Calculated properties

Task: estimate the r2SCAN-D4//ωB97X-D3(BJ) result for the gas-phase dissociation SnH(NMe2)2 → SnH(NMe2) + NMe2 (remark: not checked against measurements).
Answer: BDE at 0 K 1.00 eV

Task: estimate the ωB97M-V//ωB97X-D3(BJ) result for the gas-phase dissociation ZrF4(SMe2) → ZrF3(SMe2) + F (remark: not checked against measurements).
Answer: BDE at 0 K 6.74 eV

Q: What does PBE0-D3(BJ)//ωB97X-D3(BJ) give for the gas-phase dissociation GaCl(OiPr) → GaCl + OiPr (remark: not checked against measurements)?
A: The BDE at 0 K is 1.50 eV.

Task: estimate the PBE0-D3(BJ)//ωB97X-D3(BJ) result for the gas-phase dissociation GaCl2I → GaCl2 + I (remark: not checked against measurements).
Answer: BDE at 0 K 2.90 eV

Q: What does ωB97M-V//ωB97X-D3(BJ) give for the gas-phase dissociation GeCl2(NMe2)2 → GeCl(NMe2)2 + Cl (remark: not checked against measurements)?
A: The BDE at 0 K is 4.08 eV.

Q: What does B2GP-PLYP-D3(BJ)//ωB97X-D3(BJ) give for the removal of one fluorine atom from an isolated InF(OH)2 molecule to leave In(OH)2 (remark: not checked against measurements)?
A: The BDE at 0 K is 4.54 eV.

Q: What does PBE0-D3(BJ)//ωB97X-D3(BJ) give for the gas-phase dissociation MoCpBr → MoBr + Cp (remark: not checked against measurements)?
A: The BDE at 0 K is 3.68 eV.

Q: What does PBE0-D3(BJ)//ωB97X-D3(BJ) give for the gas-phase dissociation SbMe → Sb + CH3 (remark: not checked against measurements)?
A: The BDE at 0 K is 2.11 eV.

Task: estimate the r2SCAN-D4//ωB97X-D3(BJ) result for the gas-phase dissociation P(tBu) → P + tBu (remark: not checked against measurements).
Answer: BDE at 0 K 2.26 eV

Task: estimate the CCSD(T)//ωB97X-D3(BJ) result for the gas-phase dissociation SiH3(CH2SiMe3) → SiH3 + CH2SiMe3 (remark: not checked against measurements).
Answer: BDE at 0 K 3.74 eV

Task: estimate the r2SCAN-D4//ωB97X-D3(BJ) result for the gas-phase dissociation GeMe3(NC4H8) → GeMe3 + NC4H8 (ligand: pyrrolidino) (remark: not checked against measurements).
Answer: BDE at 0 K 2.91 eV

Task: estimate the r2SCAN-D4//ωB97X-D3(BJ) result for the gas-phase dimer dissociation [CuBr]2 → 2 CuBr (remark: not checked against measurements).
Answer: BDE at 0 K 2.47 eV